[r²SCAN] AuLaSr [Cmcm]: E_form = -0.52 eV atom⁻¹
[r²SCAN] HfScGe₂ [Amm2]: E_form = -0.79 eV atom⁻¹